Computed values

- ZnSe–ZnS alloy (40% ZnS) doped with Li to 10^16 cm⁻³, grown at 825 °C, anion share 1 and a hydrogen partial pressure of 10^−1 bar, with a post-growth anneal at 500 °C: our DFT code (r2SCAN) (remark: hydrogen from H2 or its compound with the anion, whichever gives it the lower chemical potential) log10 of the holes per cm³ 16.99, log10 of the solubility per cm³ 20.08, supersaturation -1.36 eV
- aluminum-doped 4H-SiC with a doping concentration of 10^20.7 cm⁻³, grown at 2200 °C, an anion share of 1 and a hydrogen pressure of 10^−1 bar: VASP (PBEsol) (remark: hydrogen from H2 or its compound with the anion, whichever gives it the lower chemical potential) log10 of the holes per cm³ 20.70, acceptor level 0.160 eV, supersaturation -0.00407 eV
- MoSe₂ (dopant: Nb, doping density: 10^20.7/cm³, growth: 700 °C at anion share 1): VASP (PBEsol with hybrid band edges) log10 of the holes per cm³ 20.70, acceptor level 0.147 eV, log10 of the solubility per cm³ 20.08, supersaturation 0.426 eV
- BAs, doped with 10^19.7 cm⁻³ Be, grown at 850 °C with anion share 0.6: our DFT code (r2SCAN) log10 of the holes per cm³ 19.70, acceptor level 0.0464 eV, supersaturation 0.136 eV
- SnS (dopant: Na, doping density: 10^18.5/cm³, growth: 280 °C at anion share 1): VASP (PBEsol) log10 of the holes per cm³ 18.91, acceptor level 0.00140 eV, supersaturation -0.332 eV
- ZnTe (dopant: P, doping density: 10^16.6/cm³, growth: 700 °C at anion share 1): VASP (PBEsol) log10 of the holes per cm³ 18.79, acceptor level 0.0447 eV, log10 of the compensating charge per cm³ 12.33, supersaturation -0.506 eV
- SnS (dopant: Tl, doping density: 10^18.21/cm³, growth: 550 °C at anion share 1): our DFT code (r2SCAN) log10 of the holes per cm³ 20.15, log10 of the compensating charge per cm³ 13.9, log10 of the solubility per cm³ 20.44, supersaturation -0.456 eV
- MoS₂ (dopant: Nb, doping density: 10^20.6/cm³, growth: 900 °C at anion share 0.8): our DFT code (r2SCAN) log10 of the holes per cm³ 20.60, acceptor level 0.0980 eV, log10 of the solubility per cm³ 20.75, supersaturation -0.105 eV